First-principles data

At the r²SCAN level, Ge2ON2 [Imm2] shows an elastic modulus c11 of 354 GPa, an elastic modulus c12 of 1.7 GPa, an elastic modulus c13 of 45.1 GPa, an elastic modulus c22 of 178 GPa, an elastic modulus c23 of 41.4 GPa and an elastic modulus c33 of 109 GPa. At the r²SCAN level, CrRuIr2 [#123] shows a Bader partial charge averaged over Cr sites of 1.06 e, a Bader partial charge averaged over Ru sites of 0.06 e and a Bader partial charge averaged over Ir sites of -0.56 e. At the r²SCAN level, RbBa2PaO5 [#71] shows a number of electrons in occupied 5f states per Pa atom of 1.6, a VBM-referenced center of mass of the occupied Pa 5f partial DOS of -1.47 eV, a number of electrons in occupied 2p states per O atom of 5.0 and a VBM-referenced center of mass of the occupied O 2p partial DOS of -1.59 eV. According to r²SCAN, MnNi2Pt8 [#12] has an abs(CQ) for Ni of 17.1 MHz and a highest zero-field quadrupole resonance frequency of the Ni nuclei of 8.61 MHz. According to r²SCAN, Zr3Pd3Bi4 [#220] has a K/G of 2.58, a compressional wave velocity of 3.95 km/s, a shear sound velocity of 2.00 km/s, an average acoustic velocity of 2.24 km/s, a Debye temp. of 237 K and a κL,min of 0.56 W/m-K. According to r²SCAN, Ti4Ru3Cu [#47] has an elastic modulus c44 of 39.0 GPa, an elastic modulus c55 of 85.7 GPa and an elastic modulus c66 of 86.2 GPa. At the r²SCAN level, LaAu2GaAl [#129] (remark: metallic, and in good metals electrons carry most of the heat) shows a K/G of 2.69, a compressional wave velocity of 3.91 km/s, a shear sound velocity of 1.95 km/s, an average acoustic velocity of 2.19 km/s, a Debye temp. of 237 K and a κL,min of 0.57 W/m-K. According to r²SCAN, MgTiCuIn [#99] has a Drude plasma frequency of 4.10 eV, an RMS Fermi velocity of 5.22 ×10⁵ m/s, a ρ0λ product of 16.5 ×10⁻¹⁶ Ω m², a smallest principal plasma frequency of 3.40 eV, a largest principal plasma frequency of 4.41 eV and a figure of merit ρλ along the optimal transport axis of 14.5 ×10⁻¹⁶ Ω m².